{"compound": "MgZnSi₂Sb₃P", "space_group": "#1", "method": "r²SCAN", "conduction-band effective mass [m₀]": 0.18}
{"compound": "MoW₂", "space_group": "#67", "system": "at the lattice parameters of TaW₂", "method": "GGA-PBEsol", "electron-phonon coupling parameter": 0.350, "electronic mean free path ℓ at 300 K [nm]": 12.91}
{"compound": "BaAuAgSn₂", "space_group": "#22", "method": "LDA", "DOS near EF (about ±0.4 eV) [states/eV per atom]": 0.394}
{"compound": "SrMgCuSi₂", "space_group": "#119", "system": "at the lattice parameters of SrMgAuSi₂", "method": "r²SCAN", "ρ(300 K) [μΩ cm]": 14.8}
{"compound": "Ta2WMo", "space_group": "Fm-3m", "method": "LDA", "average volume per atom [Å³/atom]": 16.1}
{"compound": "Ba2HgBiSb", "space_group": "P21/m", "method": "PET-OMAD-S (machine-learned potential)", "heat of formation [eV per atom]": -0.78}
{"compound": "LiLuTe2", "space_group": "R-3m", "method": "HSE", "calculated minimum vertical band gap [eV]": 3.179, "harmonic mean of the directional hole effective masses [m₀]": 0.321}
{"compound": "TiSe₂", "space_group": "#60", "system": "-2.4% equibiaxial strain in (001), other strain components zero", "method": "rMS-RPBEl", "remark": "doubtful", "DOS near EF (about ±0.4 eV) [states/eV per atom]": 0.384}